Computed values

- rearranged form of bare monoclinic HfO2(001), recoil ejection of Hf from the surface, kick along the outward normal to the Hf atom, which has 5 Hf-O bonds to the surface and lies 0.92 Å below the highest atom, 1.06 nm² cell at 0 K, one trajectory after a recoil of 15.09 eV, the departing fragment being the kicked atoms with any ligands that hung on them, less any that have broken away: r2SCAN molecular dynamics (remark: may be off, as the trajectory didn't conserve energy well) surface-ward force on the departing fragment at 136.87 fs 0.98 eV/Å, surface-ward force on the departing fragment at 174.1 fs -0.39 eV/Å, surface-ward force on the departing fragment at 217.67 fs -0.98 eV/Å